First-principles data

formula & case & theory & remark & harmonic O-H stretching-mode wavenumber (q = +3) [cm⁻¹] & anharmonic O-H stretch LVM frequency, charge state +3 [cm⁻¹] & harmonic ν̃(O–D) for defect charge +3 [cm⁻¹] & anharmonic O-D stretching frequency, charge state +3 [cm⁻¹] \\
\hline
V_O + H near the interface of a-HfO2 on a-In2O3 & in the amorphous HfO2, 0.0 Å away from interface 1 & DFT-r2SCAN & one site in one model; the passivant doesn't stay bonded at the defect; the defect moves or rebonds away from this site; its depth differs with its charge; this method missed its lab check & 3624 & 3430 & 2638 & 2535 \\